DFT results

compound; case; theory; remark; result
B on Ti's site in amorphous TiB2; mean over sites; RPBE on r²SCAN geometries; "not checked against measurements; a learned potential made the glass; some hops don't start from their lowest state; some hops differ from the host atom's; only 2 sites gave a value; sites were chosen for an easy hop of the host's atom"; energy gained on bringing a Ti vacancy from far away to a neighbouring site 0.04 eV
In_Ti in a-TiSi; averaged over the different sites; RPBE on r²SCAN geometries; "not checked against measurements; a learned potential made the glass; some hops differ from the host atom's; sites were chosen for an easy hop of the host's atom"; energy gained on bringing a Ti vacancy from far away to a neighbouring site 0.24 eV
Pd_Ti in a-Ti₄₇N₃₃O₂₀; averaged over the different sites; PBEsol on r²SCAN geometries; "not checked against measurements; a learned potential made the glass; only 2 sites gave a value; sites were chosen for an easy hop of the host's atom"; "energy gained on bringing a Ti vacancy from far away to a neighbouring site -0.44 eV; vacancy-hop activation energy relative to Ti self-diffusion (migration barrier difference minus binding energy) -0.35 eV"
Pd_Ti in a-TiB₂; averaged over the different sites; r2SCAN meta-GGA; "not checked against measurements; a learned potential made the glass; some hops differ from the host atom's; sites were chosen for an easy hop of the host's atom"; energy gained on bringing a Ti vacancy from far away to a neighbouring site 0.03 eV
Au on Ti's site in amorphous Ru50Ti50; mean over sites; PBEsol on r²SCAN geometries; "not checked against measurements; a learned potential made the glass; only 1 site gave a value; sites were chosen for an easy hop of the host's atom"; "energy gained on bringing a Ti vacancy from far away to a neighbouring site 0.15 eV; vacancy exchange barrier with a neighboring Ti vacancy 0.95 eV"
Ir on Ti's site in amorphous TiN; mean over sites; RPBE on r²SCAN geometries; "not checked against measurements; a learned potential made the glass; only 1 site gave a value; sites were chosen for an easy hop of the host's atom"; "energy gained on bringing a Ti vacancy from far away to a neighbouring site -0.01 eV; vacancy-hop activation energy relative to Ti self-diffusion (migration barrier difference minus binding energy) 0.06 eV"
B_Ti in a-Ru₅₀Ti₅₀; averaged over the different sites; PBEsol on r²SCAN geometries; "not checked against measurements; a learned potential made the glass; only 1 site gave a value; sites were chosen for an easy hop of the host's atom"; "energy gained on bringing a Ti vacancy from far away to a neighbouring site 0.55 eV; vacancy exchange barrier with a neighboring Ti vacancy 0.30 eV"
La_Ti in a-TiB₂; averaged over the different sites; r2SCAN meta-GGA; "not checked against measurements; a learned potential made the glass; some hops differ from the host atom's; sites were chosen for an easy hop of the host's atom"; "energy gained on bringing a Ti vacancy from far away to a neighbouring site 0.92 eV; vacancy-hop activation energy relative to Ti self-diffusion (migration barrier difference minus binding energy) -1.96 eV"
Na on Ti's site in amorphous TiB2; mean over sites; r2SCAN meta-GGA; "not checked against measurements; a learned potential made the glass; sites were chosen for an easy hop of the host's atom"; energy gained on bringing a Ti vacancy from far away to a neighbouring site 0.22 eV
Y_Ti in a-Ti₃₅Al₁₅N₅₀; averaged over the different sites; RPBE on r²SCAN geometries; "not checked against measurements; a learned potential made the glass; only 1 site gave a value; sites were chosen for an easy hop of the host's atom"; energy gained on bringing a Ti vacancy from far away to a neighbouring site 0.87 eV